Computed values

Calculations on GaCu4Zr in F-43m with r²SCAN yield an interband contribution to ε_2 at 0.5 eV of 18, an interband contribution to ε_2 at 0.75 eV of 9.2, an interband contribution to ε_2 at 1 eV of 21, an interband contribution to ε_2 at 1.25 eV of 83, an interband contribution to ε_2 at 1.5 eV of 57 and an interband contribution to ε_2 at 2 eV of 33.
With r²SCAN, we obtain for AlTa4P in P4/mcc an interband contribution to ε_2 at 3 eV of 18 and an interband contribution to ε_2 at 5 eV of 11.
Calculations on ZnIrRhMg in F-43m with r²SCAN yield an interband contribution to ε_2 at 0.5 eV of 45, an interband contribution to ε_2 at 0.75 eV of 22, an interband contribution to ε_2 at 1 eV of 12, an interband contribution to ε_2 at 1.25 eV of 11, an interband contribution to ε_2 at 1.5 eV of 6.6 and an interband contribution to ε_2 at 2 eV of 8.6.
With r²SCAN, we obtain for TaTiSi2Sb2 in P4mm an interband contribution to ε_2 at 0.5 eV of 27, an interband contribution to ε_2 at 0.75 eV of 16, an interband contribution to ε_2 at 1 eV of 20, an interband contribution to ε_2 at 1.25 eV of 15, an interband contribution to ε_2 at 1.5 eV of 15 and an interband contribution to ε_2 at 2 eV of 18.
With r²SCAN, we obtain for GaPd4Sr2Ge3 in P-4m2 an interband contribution to ε_2 at 0.5 eV of 83, an interband contribution to ε_2 at 0.75 eV of 51, an interband contribution to ε_2 at 1 eV of 32, an interband contribution to ε_2 at 1.25 eV of 24, an interband contribution to ε_2 at 1.5 eV of 17 and an interband contribution to ε_2 at 2 eV of 9.7.
With r²SCAN, we obtain for MnCr3 in P4/mmm an interband contribution to ε_2 at 0.5 eV of 31, an interband contribution to ε_2 at 0.75 eV of 26, an interband contribution to ε_2 at 1 eV of 19, an interband contribution to ε_2 at 1.25 eV of 18, an interband contribution to ε_2 at 1.5 eV of 22 and an interband contribution to ε_2 at 2 eV of 14.
With r²SCAN, we obtain for Nb4TaTi in C2/m an interband contribution to ε_2 at 3 eV of 17 and an interband contribution to ε_2 at 5 eV of 19.
Calculations on GaTi2Si in P21/m with r²SCAN yield an interband contribution to ε_2 at 0.5 eV of 30, an interband contribution to ε_2 at 0.75 eV of 33, an interband contribution to ε_2 at 1 eV of 28, an interband contribution to ε_2 at 1.25 eV of 26, an interband contribution to ε_2 at 1.5 eV of 21 and an interband contribution to ε_2 at 2 eV of 21.
Calculations on OsNi3Ce2 in R-3m with r²SCAN yield an interband contribution to ε_2 at 3 eV of 20 and an interband contribution to ε_2 at 5 eV of 8.9.
With r²SCAN, we obtain for RhRuV in P63/mmc an interband contribution to ε_2 at 3 eV of 33 and an interband contribution to ε_2 at 5 eV of 8.6.
Calculations on Co3MnC in Pm-3m with r²SCAN yield an interband contribution to ε_2 at 0.5 eV of 19, an interband contribution to ε_2 at 0.75 eV of 21, an interband contribution to ε_2 at 1 eV of 22, an interband contribution to ε_2 at 1.25 eV of 27, an interband contribution to ε_2 at 1.5 eV of 27 and an interband contribution to ε_2 at 2 eV of 24.
With r²SCAN, we obtain for Sn2PdRh in Pmc21 an interband contribution to ε_2 at 3 eV of 15 and an interband contribution to ε_2 at 5 eV of 9.1.